Simulation summary

Calculations on a nearest-neighbor H(i)–N(O) pair in cubic yttrium(III) oxide (charge -1, spin 1/2, about C1 symmetry, nucleus: Y with 6 O at 2.27 to 2.35 Å, 3.76 Å from the atom with the most spin) with DFT-HSE06 (remark: hardly checked against measurements for such a metal; this charge is never the stable one; the orbital term is left out, and may be large; the isotropic part lacks core polarization) yield an isotropic part of the ⁸⁹Y hyperfine tensor of -32.0 MHz and a ⁸⁹Y uniaxial hyperfine constant (A∥ − a_iso)/2 of -1.55 MHz.
Calculations on a nearest-neighbor Y(Hf)–Ta(Hf) pair in monoclinic hafnium dioxide (charge -1, spin 1/2, about C1 symmetry, nucleus: Y with 7 O at 2.17 to 2.36 Å, part of the defect, 3.31 Å from the atom with the most spin) with PBEsol on HSE06 geometries (remark: hardly checked against measurements for such a metal; the isotropic part lacks core polarization) yield an isotropic part of the ⁸⁹Y hyperfine tensor of -0.66 MHz and a ⁸⁹Y uniaxial hyperfine constant (A∥ − a_iso)/2 of -0.14 MHz.